1. LaNi4Rh (Cmmm), (221) surface: r²SCAN work function 3.70 eV
2. C38-type MnAlGe(0 0 1) surface: r²SCAN work function 4.65 eV